DFT results

- ScHfTi$_4$ in #174: PET-OMAD-S (machine-learned potential) VRH shear modulus G 42.80 GPa, Young's modulus (Voigt–Reuss–Hill average) 110.8 GPa, highest zone-center phonon frequency of the computed cell 251.3 cm⁻¹, ν$_H$ 0.295, longitudinal sound speed in the polycrystalline material 4.869 km/s, transverse wave speed c$_T$ in a polycrystalline solid 2.627 km/s
- MgBi$_2$ZrO$_6$ in #148: MACE-MPA-0 (machine-learned potential) VRH shear modulus G 51.53 GPa, Young's modulus (Voigt–Reuss–Hill average) 129.8 GPa, elastic stiffness constant C$_{11}$ 181.2 GPa, elastic stiffness constant C$_{12}$ 79.36 GPa, elastic stiffness constant C$_{13}$ 39.08 GPa, elastic stiffness constant C$_{33}$ 145.9 GPa
- NaIBr$_6$ in #148: vdW-DF-C09 VRH shear modulus G 9.91 GPa, Young's modulus (Voigt–Reuss–Hill average) 26.29 GPa, elastic stiffness constant C$_{11}$ 44.12 GPa, elastic stiffness constant C$_{12}$ 20.08 GPa, elastic stiffness constant C$_{13}$ 17.16 GPa
- CuAu-ordered AISe: DFT-PBEsol VRH shear modulus G 14.27 GPa, Young's modulus (Voigt–Reuss–Hill average) 39.38 GPa, elastic stiffness constant C$_{11}$ 78.37 GPa, elastic stiffness constant C$_{12}$ 35.47 GPa, elastic stiffness constant C$_{13}$ 48.73 GPa, elastic stiffness constant C$_{33}$ 67.69 GPa
- CoRhSi$_4$ in #123: PET-OMAD-S (machine-learned potential) VRH shear modulus G 56.50 GPa, Young's modulus (Voigt–Reuss–Hill average) 152.7 GPa, highest zone-center phonon frequency of the computed cell 407.9 cm⁻¹, ν$_H$ 0.351, longitudinal sound speed in the polycrystalline material 6.661 km/s, transverse wave speed c$_T$ in a polycrystalline solid 3.187 km/s
- CdSiSb2 in I-42d: DFT-PBEsol VRH shear modulus G 24.27 GPa, Young's modulus (Voigt–Reuss–Hill average) 62.87 GPa, elastic stiffness constant C$_{11}$ 74.97 GPa, elastic stiffness constant C$_{12}$ 39.39 GPa, elastic stiffness constant C$_{13}$ 41.03 GPa
- Rb$_4$AuBr$_3$ in #65: DFT-PBEsol VRH shear modulus G 6.44 GPa, Young's modulus (Voigt–Reuss–Hill average) 16.61 GPa, ν$_H$ 0.290, longitudinal sound speed in the polycrystalline material 2.330 km/s, transverse wave speed c$_T$ in a polycrystalline solid 1.267 km/s
- Ta2NbGa2 in P4/mbm: PET-OMAD-S (machine-learned potential) VRH shear modulus G 101.3 GPa, Young's modulus (Voigt–Reuss–Hill average) 255.6 GPa, elastic stiffness constant C$_{11}$ 294.6 GPa, elastic stiffness constant C$_{12}$ 132.2 GPa, elastic stiffness constant C$_{13}$ 121.0 GPa, elastic stiffness constant C$_{33}$ 270.6 GPa
- TiTaGaC in #164: MACE-MPA-0 (machine-learned potential) VRH shear modulus G 105.9 GPa, Young's modulus (Voigt–Reuss–Hill average) 263.0 GPa, elastic stiffness constant C$_{11}$ 303.2 GPa, elastic stiffness constant C$_{12}$ 103.9 GPa, elastic stiffness constant C$_{13}$ 104.7 GPa, elastic stiffness constant C$_{33}$ 291.8 GPa
- Au3Cu2In in P-6m2: DFT-PBEsol VRH shear modulus G 23.35 GPa, Young's modulus (Voigt–Reuss–Hill average) 66.34 GPa, elastic stiffness constant C$_{11}$ 153.7 GPa, elastic stiffness constant C$_{12}$ 133.8 GPa, elastic stiffness constant C$_{13}$ 116.5 GPa, elastic stiffness constant C$_{33}$ 212.3 GPa
- GaAl4N5 in I-4: PET-MAD-S 1.6 (machine-learned potential) VRH shear modulus G 127.9 GPa, Young's modulus (Voigt–Reuss–Hill average) 314.5 GPa, elastic stiffness constant C$_{11}$ 331.4 GPa, elastic stiffness constant C$_{12}$ 105.0 GPa, elastic stiffness constant C$_{13}$ 145.2 GPa, elastic stiffness constant C$_{33}$ 292.8 GPa
- Sc$_2$InN$_3$ in #71: PET-OMAD-S (machine-learned potential) VRH shear modulus G 118.7 GPa, Young's modulus (Voigt–Reuss–Hill average) 294.5 GPa, ν$_H$ 0.241, longitudinal sound speed in the polycrystalline material 7.689 km/s, transverse wave speed c$_T$ in a polycrystalline solid 4.493 km/s, elastic Debye temperature θ$_D$ 655.0 K